According to r²SCAN, ordered Mg0.75Zn0.25O [Pmn21] has a formation energy of -2.6 eV/atom.
According to r2SCAN+rVV10, ScSbS3 [P21/m] has a formation energy of -1.2 eV/atom.
According to r²SCAN, Ti5Sn2 [C2/m] has a formation energy of -0.3 eV/atom.
At the r²SCAN level, Ti3GeO [Cmcm] shows a formation energy of -1.5 eV/atom.
According to r2SCAN+rVV10, Ti3Mo13 [C2/m] has a formation energy of -0.1 eV/atom.
According to r²SCAN, Aurivillius-phase W2Bi2O9 [Pbcn] has a formation energy of -2.0 eV/atom.
According to r²SCAN, In5Se8 [P-42m] has a formation energy of -0.6 eV/atom.
According to r²SCAN, La2Ni5B4 [C2/m] has a formation energy of -0.5 eV/atom.